crystal & symmetry & method & result \\
\hline
Ni3Mg2Ge & P63/mmc, no. 194 & r²SCAN & mean atoms-in-molecules (AIM) charge on Mg 1.59 e; mean atoms-in-molecules (AIM) charge on Ni -0.87 e; mean atoms-in-molecules (AIM) charge on Ge -0.57 e \\
C20H31N8O11V3Zn2 & P1, no. 1 & r2SCAN+rVV10 & splitting of the top two valence bands 0.17 eV \\